DFT results

Sc3Zr3MnSb2 (P-62m), neutral Sb vacancy, 27-atom cell | PBEsol (remark: doubtful: it relaxed to a cell whose proportions differ from the given one's by over 8%) | mean density of states in a window of roughly ±0.4 eV centred on EF: 1.186 states/eV per atom | spin polarization ratio near the Fermi energy: 1.01 % | total spin moment ms of the cell: 1.943 Bohr magnetons | maximum local spin moment: 0.591 Bohr magnetons
InAsSnS (R3m) | PBEsol | mean atomic volume: 26.5 Å3/atom
ordered SrAu₂In₀.₅Ga₁.₅ (P4̄m2), neutral Sr vacancy, pure-element reservoirs, 30-atom supercell | HSE06 (remark: doubtful: it includes the strain energy of another functional's geometry) | formation energy E_f: 3.32 eV
HfPt₃Se₈ (C2/m) | HSE06+D3 | calculated band gap: 0.80 eV
Co5Pt3Ni6 (P3m1) | PBEsol | ΔEf: 0.06 eV/atom
ordered Mg₀.₂Hg₀.₄Zn₀.₄Te(112̄0) (R3m), 4.5-Å-thick slab | PET-OMAD-S (machine-learned potential) | γ_surf: 0.21 J m⁻²
ordered CdSiP₀.₅As₁.₅ (C2), Ge atom occupying a P lattice site, on 1 of 4 sublattice sites | LDA (remark: doubtful: the moment doesn't fit the electron count, so bands are partly filled on this k-mesh) | total spin moment ms of the cell: 0.575 Bohr magnetons | maximum local spin moment: 0.063 Bohr magnetons
ZrGa₂Al₃, thin film exposing the (001) face, roughly 12 angstroms thick, using the ordered phase's crystallographic axes, outermost aluminum atoms replaced by indium | HSE06 | mean density of states in a window of roughly ±0.2 eV centred on EF: 0.261 states/eV per atom
magnesium aluminate spinel | PBEsol+D3(BJ) | calculated largest spacing between adjacent energy levels near the Fermi level: 5.307 eV | calculated energy gap between occupied and unoccupied states: 5.307 eV
KGdTe₄ (P4/nbm) | r²SCAN | maximum local spin moment: 7.095 Bohr magnetons
LiSrBi(100) (Pnma), 4.0-Å-thick slab | PBEsol | EA: 1.92 eV
Rb₂NiCl₅ (I4mm) | r²SCAN | c44: 9.29 GPa | maximum local spin moment: 0.838 Bohr magnetons | polycrystalline Poisson's ratio ν (Hill average): 0.287 | aggregate compressional wave velocity VP: 2.938 km/s | vt (polycrystal): 1.606 km/s | ΘD (elastic): 172.9 K
V₇Ir (I4/mmm) | PBEsol | mean density of states in a window of roughly ±0.4 eV centred on EF: 0.960 states/eV per atom
manganese(II) nitride (I4/mmm), Se atom occupying a N lattice site, on 1 of 16 sublattice sites | PBEsol | unit-cell edge length a: 2.827 Å | c: 12.11 Å | mean distance between the dopant and its 6 nearest neighbours: 2.324 Å | relative change in mean atomic volume: 5.555 %
diiron silicide (P3̄m1), Ti atom occupying a Fe lattice site (next to 2 Fe and 6 Si), on 1 of 24 sublattice sites | PBEsol | mean density of states in a window of roughly ±0.4 eV centred on EF: 0.684 states/eV per atom | spin polarization ratio near the Fermi energy: 9.44 % | total spin moment ms of the cell: 24.65 Bohr magnetons | maximum local spin moment: 2.573 Bohr magnetons
La₃PAs₂ (Immm) | r²SCAN | mean atomic volume: 29.1 Å3/atom